Task: estimate the r2SCAN+rVV10 result for ordered GeSe0.5Te0.5 [Cm, No. 8].
Answer: density 5.605 g/cm³, mean distance to the nearest neighbour 2.597 Å, lattice constant a 11.42 Å, lattice constant b 3.998 Å, lattice constant c 4.568 Å and β of the conventional cell 91.88 °

Q: What does PET-OMat-S (machine-learned potential) give for ZrCo2SiGe [I4mm, No. 107] (remark: without LO-TO splitting)?
A: The highest zone-center phonon frequency is 473 cm-1.

Q: What does LDA give for CrO2 [R3m, No. 160] (with the lattice vectors of MoO2)?
A: The density of states within about 0.2 eV of the Fermi level is 0.316 states/eV per atom and the mean Fermi velocity is 2.279 10⁵ m/s.

Task: estimate the rVV10 result for C6H6INO [P21] (at 0.5 GPa).
Answer: hole mass (harmonic mean over directions) 1.445 m_e

Q: What does r2SCAN+rVV10 give for GeBr3 [R-3, No. 148] (with the lattice vectors of SiBr3)?
A: The calculated band gap is 3.2 eV.

Q: What does PET-MAD-S 1.6 (machine-learned potential) give for Hf3Pd2In3 [P-62m, No. 189]?
A: The bulk modulus is 114 GPa.

Q: What does rVV10 give for C14H16N2S6 [P-1, No. 2] (pressurized to 4 GPa)?
A: The volume is 9 Å³/atom.

Q: What does WC give for RuAgP [F-43m, No. 216]?
A: The density of states within about 0.2 eV of the Fermi level is 0.547 states/eV per atom and the mean Fermi velocity is 5.604 10⁵ m/s.

Q: What does r2SCAN give for MnF3 [Pm-3m, No. 221] (AFM, alternating (001) planes)?
A: The density of states within about 0.4 eV of the Fermi level is 0.198 states/eV per atom and the largest spin moment on one atom is 3.411 μB.
In experiments on MnF3 (monoclinic, C2/c), the ordered moment is 4 μB (for Mn, 4.2 K).

Task: estimate the N12 result for Ba2Mg2Sb2O [I4/mmm, No. 139].
Answer: lowest optical phonon at the zone centre (negative if imaginary) -114.7 cm⁻¹

Q: What does HSE06 give for FeRhPtAu5 [Pmm2, No. 25]?
A: The net magnetic moment is 0.6 μB/atom.

Task: estimate the PET-OMat-S (machine-learned potential) result for CrPt2Ga [P4/mmm, No. 123].
Answer: formation energy -0.4 eV/atom